With r2SCAN, we obtain for BaZrN2 (P4/nmm) an enthalpy of formation of -1.5 eV/atom.
With r2SCAN+U, we obtain for Li3VF6 (Pna21) an enthalpy of formation of -3.2 eV/atom.